{"compound": "KBiSeTe", "space_group": "R3m", "method": "PBEsol", "energy of formation [eV per atom]": -0.69}
{"compound": "Zr2Ti4MoN7", "space_group": "C2/m", "method": "PBEsol", "energy of formation [eV per atom]": -1.67}
{"compound": "Al3Ga5N4P4", "space_group": "P1", "method": "PET-MAD-S 1.6 (machine-learned potential)", "energy of formation [eV per atom]": -0.59}
{"compound": "Pb6STe2Se3", "space_group": "C2/m", "method": "HSE06", "energy of formation [eV per atom]": -0.54}
{"compound": "LaY2Ag6Al6", "space_group": "Fmmm", "method": "TM", "remark": "doubtful: it includes the strain energy of another functional's geometry", "energy of formation [eV per atom]": -0.25}
{"compound": "MgAl2B6", "space_group": "P6/mmm", "method": "PBEsol", "energy of formation [eV per atom]": -0.14}
{"compound": "CaSn4Se6", "space_group": "Cmm2", "method": "HSE06", "remark": "doubtful: it includes the strain energy of another functional's geometry", "energy of formation [eV per atom]": -0.62}
{"compound": "Ag8Au2Sn2BiSb3", "space_group": "Fmm2", "method": "PET-MAD-S 1.6 (machine-learned potential)", "energy of formation [eV per atom]": 0.12}
{"compound": "MgPtSn", "space_group": "P-62m", "method": "MS-PBEl", "remark": "doubtful: it includes the strain energy of another functional's geometry", "energy of formation [eV per atom]": -0.68}
{"compound": "TaNb2Co9", "space_group": "R-3m", "method": "r²SCAN", "energy of formation [eV per atom]": -0.03}
{"compound": "K2TeI4", "space_group": "I4/mmm", "method": "r²SCAN", "energy of formation [eV per atom]": -1.15}
{"compound": "Pb5Se4Te", "space_group": "I4/mmm", "method": "PBEsol", "energy of formation [eV per atom]": -0.49}
{"compound": "Ti2PtNi2", "space_group": "P4/mbm", "method": "LDA", "remark": "doubtful: it includes the strain energy of another functional's geometry", "energy of formation [eV per atom]": -0.67}
{"compound": "AlSnS2", "space_group": "I4/mcm", "method": "r²SCAN", "energy of formation [eV per atom]": -0.82}
{"compound": "CoAl", "space_group": "P2_13", "experiment": "CoAl (ξ): formation enthalpy = -110 kJ/mol", "method": "HSE06", "energy of formation [eV per atom]": -0.24}
{"compound": "TiCu3Al2", "space_group": "P6_3/mmc", "method": "r²SCAN+rVV10", "energy of formation [eV per atom]": -0.28}
{"compound": "CsCl2", "space_group": "I4/mmm", "method": "r²SCAN+SOC", "energy of formation [eV per atom]": -1.58}
{"compound": "paramontroseite VO2", "space_group": "Pnma", "experiment": "V2O4 (P21/c): formation enthalpy = -342 kcal/mol (298 K)", "method": "r²SCAN", "energy of formation [eV per atom]": -2.57}
{"compound": "CaY2O2", "space_group": "I4/mmm", "method": "SevenNet-0 (machine-learned potential)", "remark": "doubtful: it relaxed to a cell whose proportions differ from the given one's by over 8%", "energy of formation [eV per atom]": -2.35}
{"compound": "HfSn4S9Se", "space_group": "Cm", "method": "HSE06+D3(BJ)", "remark": "doubtful: it includes the strain energy of another functional's geometry", "energy of formation [eV per atom]": -0.81}
{"compound": "Ag2Ga2STe3", "space_group": "C2", "method": "PET-OMAD-S (machine-learned potential)", "energy of formation [eV per atom]": -0.27}
{"compound": "CsCl-type RhZn", "method": "HSE06", "remark": "doubtful: it includes the strain energy of another functional's geometry", "energy of formation [eV per atom]": -0.53}
{"compound": "CuSbS", "space_group": "Pnma", "method": "PBEsol", "energy of formation [eV per atom]": -0.15}
{"compound": "Li3AgCd2Ge2Se6Te2", "space_group": "P1", "method": "WC", "remark": "doubtful: it includes the strain energy of another functional's geometry", "energy of formation [eV per atom]": -0.52}